Calculated properties

Calculations on the Cd-F pair (Cd_Ga–Fᵢ) in gallium nitride (GaN) (charge -1, spin 1/2, about C1 symmetry, nucleus: Ga with 4 N at 1.94 to 1.96 Å, 1.96 Å from the atom with the most spin) with PBEsol on HSE06 geometries (remark: the isotropic part lacks core polarization) yield an isotropic hf interaction constant a of ⁶⁹Ga of -70.0 MHz and a dipolar hyperfine coupling T(⁶⁹Ga) (A∥ = A_iso + 2T) of -1.82 MHz.

With DFT-PBEsol, we obtain for diffusion of the interstitial H along the coincidence interface of C54 TiSi2(001) with Ti-terminated TiN(111) (matched at 7:19 surface cells, rotated by 4.2°, TiN strained by -3.1% and -3.6%, with a the shortest axis and c the longest) (remark: the same calculation in r2SCAN missed its lab check; an idealized interface; not relaxed in its magnetic state; the interface was relaxed in a higher electronic state) a migration barrier along [110] of 1.11 eV, an in-plane hopping barrier perpendicular to [110] of 1.11 eV, a lowest-direction migration energy relative to bulk of 0.68 eV and a migration barrier in the easiest direction minus the bulk's, plus the segregation energy of -0.34 eV.

With RPBE, we obtain for a normal Si–O bond close to the interface of HfO₂/SiO₂ on Si(110) (1.0 Å into the amorphous SiO2 from interface 1, the upper (110) face of Si against SiO2, total charge 0, reaction: among the atoms of Si-O + H2, a step that breaks H-H and forms O-H and Si-H) (remark: one path at one site in one model; a more direct path may be much lower; may include a change elsewhere in the stack; not checked against measurements) an E_a,rev of 0.33 eV.

Calculations on vacancy-mediated migration of Os in tetragonal Ru₂Al₃ in I4/mmm (on Al's site, paired with a vacancy of Al) with PBEsol on r2SCAN geometries (remark: not checked against measurements; the host rearranges differently round the pair and the lone vacancy; in the lowest pair an atom of Ru has filled the Al vacancy and left its own site empty) yield an impurity–vacancy binding energy (positive if attractive) of 0.71 eV.

Calculations on interstitial O in amorphous In-Zn oxide (In:Zn = 5:1) (at a site where it rests at charge 0 as a peroxide ion, with O bonded to In at 2.26 Å, In at 2.33 Å, and O bonded to Zn at 2.06 Å, In at 2.29 Å, In at 2.36 Å) with HISS (remark: a learned potential made the glass; not checked against measurements, and a related check on crystals missed; a single hole may be bound too weakly; one site in one model; includes a lasting rearrangement of the glass; a lower form of another sort isn't counted) yield a correlation energy U including structural relaxation of -1.09 eV.

Calculations on the band of the symmetric N-H stretch of NH2 bonded to Mo and N (one mode per cell) at the reacting site after the step N2H4 → NHNH2* + H* (N2H4 dissociates at a bond to H) on bare Mo(110) (1.1 nm² cell) with r2SCAN+rVV10 (remark: such values missed their lab check in r2SCAN+rVV10; the product may have lower forms) yield a wave number (harmonic) of 3344 cm^-1, a ν_anh (Morse estimate) of 3172 cm^-1 and a harmonic frequency with H replaced by D of 2414 cm^-1.

Calculations on the breaking of the Sc-O bond in a cluster model of Sc₂O₃, Sc(OH)F(H₂O)-OSc(OH)₂(H₂O), on reaction with HCl in the aqueous phase (3 further explicit waters, etchant at 1 mol/L, its parts already together, a path on which the metal first binds the new group) with ωB97M-V/C-PCM//B3LYP-D4 (remark: this method missed its lab check; includes the metal's uptake of water; the metal may hold too few waters; forms with a further bridge, which can be much lower, were left out) yield a free energy of the Sc–Cl bond-forming transition state TS1 relative to the isolated reactants at 25 °C of -136.7 kJ/mol, a free energy at 25 °C of the intermediate with the bond unbroken and a new non-aqua ligand on the metal centre, relative to the isolated reactants of -185.0 kJ/mol and a relative free energy of TS2 at 25 °C (Sc-O cleavage, separated reactants taken as zero) of -126.8 kJ/mol.

With ωB97X-D3(BJ), we obtain for the product complex of the gas-phase ligand exchange TaF5 + Ga(CH3)3 → Ta(CH3)F4 + Ga(CH3)2F (singlet) a r_Ga–F (bond formed during the reaction) of 1.98 Å and a bond order (Mayer) of the Ga–F bond formed on going from reactants to products of 0.39.

Calculations on the conversion of HF and GeF(OH)(GeH₃)₂ to GeH₄ and GeF₂(OH)(GeH₃) in an aqueous medium (undissociated molecules at 1 mol/L in pure water, no explicit solvent) with DLPNO-CCSD(T)/CBS//B3LYP-D4 plus ωB97M-V/SMD solvation (remark: checked against only a few measurements; the continuum hydrates HF too weakly) yield a ΔG at 25 °C of -44.2 kJ/mol.

Calculations on an extra Zn atom in borophosphosilicate glass with three B and two P to 14 Si (charge +2, mean over cells' lowest sites) with DFT (r2SCAN) (remark: this method missed its lab check; the glass is a bond-switching model) yield a nearest-neighbour distance from Zn of 1.87 Å.

With HISS, we obtain for the Sn-Ta pair (Sn_Hf–Ta_Hf) in monoclinic hafnia in P2₁/c (net spin 0 μB at charge +1 and 1 μB at charge 0, in a metastable form at charge 0) (remark: one charge is never the lowest (negative U); from an extrapolated curve; such barriers missed their lab check, and real ones can be far lower) a classical thermal barrier for electron capture from the 1D configuration-coordinate model, starting charge state +1 of 0.06 eV.

Calculations on the S-Zn pair (S_N–Zn_Al) in aluminum nitride (AlN) (charge 0, atom: S with 3 Al at 2.18 to 2.23 Å and 1 Zn at 2.25 Å, part of the defect) with HSE06 ΔSCF on r2SCAN geometries (remark: such values missed their lab check, which had only other elements) yield a S 2p core-level binding energy shift relative to substitutional S on the N site in charge state +1 of -0.85 eV.

Calculations on a free-standing 0.95 nm diameter [001] nanowire of orthorhombic titanium disilicide (TiSi₂) in Cmcm (18 atoms per repeat, as Ti6Si12) with RPBE on rescaled r2SCAN geometries (remark: not checked against measurements) yield a per-atom excess energy E_exc vs. bulk (0 K) of 0.764 eV/atom and a surface excess energy based on nominal area at 0 K of 2.02 J/m².

With rev-vdW-DF2 on r2SCAN+rVV10 geometries, we obtain for one triplet O2 molecule in amorphous GeO2 (at one cell's bottleneck, in a ring of 7 Ge and 7 O atoms, centred 2.33 Å from the nearest atom of the undisturbed glass, closest contact O to O 2.65 Å) (remark: not checked against measurements; a learned potential made the glass; the search can miss sites where the gas takes an electron or reacts) a gas permeation barrier, taken as the maximum insertion energy along the easiest path through the glass with respect to the free gas of 0.37 eV and a migration energy E_m (deepest site to the peak of the lowest-barrier path across the glass) of 0.59 eV.

Calculations on Eu-doped m-HfO₂ (P21/c), 18.8 cat% Eu, with 4.69% compensating O vacancies (stress-free, one quasi-random Hf26Eu6O61 cell) with r2SCAN+rVV10 yield a β of 98.4 deg and a volume per cation site of 35.65 Å^3.

With r2SCAN + SOC, we obtain for hexagonal YMg₂Cu₉ in P6₃/mmc (r2SCAN structure) an average carrier speed at the Fermi level of 5.73 ×10⁵ m/s.

With r2SCAN with a full core hole, we obtain for an O atom (neighbours Ga at 1.87 Å (which has 4 O), In at 2.11 Å (4 O), In at 2.12 Å (5 O); 3.29 Å from the defect) at an O vacancy (charge 0; the missing O was bonded to 3 In and 1 Ga; nearest metals In at 1.6 Å, In at 2.2 Å, In at 2.5 Å, Ga at 2.6 Å and Zn at 3.4 Å) in low-density amorphous InGaZnO₄ (4.75 g/cm³) (1 eV broadening, energy scale calibrated to ZnO's measured peak) (remark: such values missed their lab check; a learned potential made the glass) an O K-edge XANES onset energy at σ = 0.25 Mb of 531.47 eV, a centroid energy of the O K-edge absorption spectrum between 528 and 548 eV of 538.75 eV, a location of the 1st of 3 maxima in the O K-edge absorption cross-section of 534.0 eV, an O K-edge NEXAFS peak energy (2nd peak out of 3) of 538.6 eV and an O K-edge absorption peak energy (3rd of 3 peaks) of 540.6 eV.

With BEEF-vdW on rev-vdW-DF2 geometries, we obtain for an ordered monolayer of the carboxylic acid C12H22O2 (R-COOH → RCOO* + ½ H2, R = undec-10-enyl) on bare Au(111) (5.49 molecules per nm², 2 per cell) (remark: not checked against measurements; without the herringbone reconstruction) a reaction energy per molecule relative to the uncoated surface and gas-phase molecules (negative = favorable) of 0.11 eV and a bare-substrate work function of 5.37 eV.

With HSE06 on r2SCAN geometries, we obtain for an O atom (bonded to 1 In and 3 Zn at 1.96 to 2.30 Å) in amorphous oxide with a metal composition of In:Ga:Zn = 2:1:3 (defect-free, quenched sample 4) (remark: such values missed their lab check; a learned potential made the glass) a ¹⁷O quadrupolar coupling constant C_Q of 3.19 MHz.

Calculations on the reaction SiH2I2* → SiHI2* + H* on Si-terminated CoSi2(111) precovered with 5.4 Co per nm² (1.12 nm² cell) with optB88-vdW//rev-vdW-DF2 (remark: the same calculation in rev-vdW-DF2 missed its lab check on clean surfaces' barriers; no saddle was found on the path) yield a maximum energy along the proposed path relative to the separately adsorbed products of 0.53 eV and a highest energy on the proposed pathway, relative to the vapor-phase reactant of -2.72 eV.

Calculations on TiO₂ in the rutile structure with 2 W in place of Ti and 1 vacant Ti site for every 16 formula units (lowest arrangement found, stress-free, space group Fmmm, the ideal rutile cell's axes a ≤ b, single domain at 0 K and fixed strain) with DFT (LDA) (remark: the same calculation in r2SCAN+rVV10 missed its lab check; functionals disagree on whether it's polar; undoped rutile TiO2 comes out much too soft) yield a minimum eigenvalue of the total (electronic + ionic) dielectric tensor of 141, a second-largest eigenvalue of the total (electronic + ionic) dielectric tensor of 159 and a largest principal zero-frequency dielectric constant of 288.

With hybrid DFT (HSE06), we obtain for a Mn interstitial defect in germanium (Ge) (at the measured lattice, charge +2, spin 5/2, about Td symmetry, nucleus: Mn with 10 Ge at 2.57 to 2.88 Å, part of the defect and with the most spin) (remark: transition-metal guests' couplings missed their lab check; the orbital term is left out, and may be large) a ⁵⁵Mn Fermi contact parameter of -89.0 MHz and an axial hyperfine constant b(⁵⁵Mn) (A∥ = A_iso + 2b) of 0.00 MHz.

With CCSD(T)//ωB97X-D3(BJ), we obtain for the gas-phase dissociative ionization e⁻ + SiCl3(NMe2) → SiCl3 + NMe2⁺ (rearranged) + 2 e⁻ (remark: not checked against measurements) a reaction threshold energy from thermochemistry at 0 K of 9.99 eV.

Calculations on a Hf atom (bonded to 6 O at 2.08 to 2.22 Å; 2.9 Å into the amorphous HfO2 from the electrode's outer plane) in a stack of metal-insulator-metal stack (amorphous HfO₂, TiN(111) electrodes, O excess of 5.2 atoms/nm²) with r2SCAN ΔSCF (remark: atoms' shifts narrowly missed their lab check; one small model of the interface; the stack has a lower, rebuilt form; a final state screened by an electron from the metal, up to 1 eV under the poorly screened one; the oxide's binding energies are probably too high) yield a Hf 4f binding energy relative to gas-phase HfF₄ (solid referenced to the Fermi level, gas to the vacuum level) of -8.23 eV.